DFT results

ωB97M-V//ωB97X-D3(BJ) predicts that gaseous Ru(CO)3(NCMe) (name: (acetonitrile)tricarbonylruthenium) has a C 2p share of the extra electron's orbital in the rearranged anion of 48 %, a O 2p share of the extra electron's orbital in the rearranged anion of 17 %, a Ru 4d share of the extra electron's orbital in the rearranged anion of 13 %, a C 2s share of the extra electron's orbital in the rearranged anion of 5 %, a share of the extra electron's orbital in the rearranged anion that lies outside the free atoms' occupied shells of 8 % and a root-mean-square radius of the extra electron's orbital in the rearranged anion of 2.3 Å.